Compound & Space group & Case & Method & Result & measured \\
\hline
Ba2CaF6 & Immm & - & HSE06 & theoretical band-gap energy 8.66 eV & - \\
Lu2ReO5 & I4/m & - & r2SCAN & incompressibility 175 GPa & - \\
UZrN2 & R-3m & - & r2SCAN & total magnetic moment per atom 0.53 μB per atom & - \\
NaHf$_2$NF$_6$ & #12 & - & HSE06 & total magnetic moment per atom 0.00 μB per atom & - \\
TiP-type HfP & - & - & r2SCAN & volumetric mass density 9.68 g/cm^3; cohesive energy of the solid 6.31 eV per atom; density of states at the Fermi energy 0.27 per eV per atom & density = 9.78 g/cm³ (hexagonal, theoretical density) \\
TlYZrS$_6$ & #12 & - & r2SCAN+rVV10 & mean atomic volume 23.0 Å³/atom & - \\
half-Heusler LiCdP & #216 & - & r2SCAN & theoretical band-gap energy 1.11 eV & band gap = 1.3 eV (half-Heusler) \\
Ca(O$_2$)$_2$ & #65 & - & r2SCAN & largest atomic magnetic moment 0.32 μ_B; magnetisation μ$_{0M}$ 0.00 T; E(lowest non-FM order) − E(FM) -13 meV per magnetic atom & - \\
CsGdBeTe3 & Cmcm & - & r2SCAN+rVV10 & incompressibility 23 GPa & - \\
RbTl$_2$SbF$_6$ & #1 & - & r2SCAN+rVV10 & mean atomic volume 19.8 Å³/atom & - \\
ZrNbBe$_4$ & #216 & - & r2SCAN & largest atomic magnetic moment 0.81 μ_B; magnetisation μ$_{0M}$ 0.00 T; absolute DOS spin polarization at E$_F$ 0.0 %; E(lowest non-FM order) − E(FM) -3 meV per magnetic atom & - \\
CoZnGe & Imm2 & - & r2SCAN & incompressibility 125 GPa & - \\
TaFe$_5$Al$_2$ & #109 & - & r2SCAN & total magnetic moment per atom 0.00 μB per atom & - \\
C3H2N2Cl12 & C2 & - & r2SCAN+D4 & volumetric mass density 1.93 g/cm^3; formation energy with respect to competing phases 126 meV atom⁻¹ & - \\
Ni$_9$O$_{10}$ & #12 & - & r2SCAN+U & enthalpy of formation -1.12 eV per atom & - \\
LaFe$_2$P$_2$ & #139 & - & r2SCAN+rVV10 & mean atomic volume 16.7 Å³/atom & - \\
Ac$_3$ScTe$_6$ & #167 & - & r2SCAN+D4 & enthalpy of formation -1.73 eV per atom & - \\
Ta$_2$Cu$_3$Ga & #194 & - & PBE & enthalpy of formation -0.05 eV per atom & - \\
Ra2MgMoO6 & P-3m1 & - & r2SCAN+rVV10 & enthalpy of formation -2.72 eV per atom & - \\
Rb$_2$LiLuSb$_2$ & #115 & - & r2SCAN & volumetric mass density 4.66 g/cm^3; formation energy with respect to competing phases -38 meV atom⁻¹; cohesive energy of the solid 2.94 eV per atom & - \\
CsTaI6 & R-3 & - & HSE06 & theoretical band-gap energy 1.68 eV & - \\
Co$_2$HfSi & #194 & - & r2SCAN & mean atomic volume 13.4 Å³/atom & - \\
BeSiO$_3$ & #9 & without spin polarization & r2SCAN & enthalpy of formation -2.90 eV per atom & - \\
CuCN & #186 & - & the RPA on the volume (on PBE's orbitals) & RPA equilibrium volume 12.13 Å³/atom & - \\